Formula; Space group; Case; Method; Remark; Result
orthorhombic ordered MgGe0.5Si0.5N2; Pmn21, orthorhombic; Li-for-Mg substitution; r2SCAN with HSE06 band edges; further charges may be stable; "no. of unpaired electrons for defect charge 0 1; no. of unpaired electrons for defect charge -1 0.00"
Aurivillius-phase CaBi2Ta2O9; Cmc21, orthorhombic; Li-for-Ca substitution; r2SCAN with HSE06 band edges; -; "no. of unpaired electrons for defect charge +1 0.00; no. of unpaired electrons for defect charge 0 1; no. of unpaired electrons for defect charge -1 0.00"
Ba3Ir(CN)3; P63/m; N vacancy; r2SCAN with HSE06 band edges; -; "no. of unpaired electrons for defect charge +1 0.00; no. of unpaired electrons for defect charge 0 1; no. of unpaired electrons for defect charge -1 0.00"
cubic ordered Cd0.75Zn0.25Se; P-43m, cubic; Cd vacancy; r2SCAN+rVV10 with HSE06 band edges; further charges may be stable; "no. of unpaired electrons for defect charge +2 0.00; no. of unpaired electrons for defect charge 0 0.00; no. of unpaired electrons for defect charge -1 1; no. of unpaired electrons for defect charge -2 0.00"